First-principles data

When HfMoN$_2$ (space group P-3m1, no. 164) is calculated with r²SCAN, the ΔH$_f$ is -1.0 eV/atom.

When HfTi$_4$C$_2$N$_3$ (space group Imm2, no. 44) is calculated with PET-OMat-S (machine-learned potential), the ΔH$_f$ is -1.5 eV/atom.

We ran r²SCAN on ScTa$_2$V (space group Pmm2, no. 25) (remark: doubtful: it includes the strain energy of another functional's geometry) and found that its ΔH$_f$ is 0.3 eV/atom.

When LaYAl$_2$O$_6$ (space group P4/mmm, no. 123) is calculated with GGA-PBEsol, the ΔH$_f$ is -3.3 eV/atom.

We ran GGA-PBE on SrNbO$_2$Te (space group P4/mmm, no. 123) (remark: doubtful: it includes the strain energy of another functional's geometry) and found that its ΔH$_f$ is -1.7 eV/atom.

We ran revTPSS on HfNb$_3$N$_4$ (space group R-3m, no. 166) (remark: doubtful: it includes the strain energy of another functional's geometry) and found that its ΔH$_f$ is -1.3 eV/atom.

We ran GGA-PBE on ZrW$_3$Si$_8$ (space group Cm, no. 8) (remark: doubtful: it includes the strain energy of another functional's geometry) and found that its ΔH$_f$ is -0.1 eV/atom.

When Zn2STe (space group P3m1) (P3m1 order with 38% unlike pairs) is calculated with GGA-PBE, the ΔH$_f$ is -0.6 eV/atom.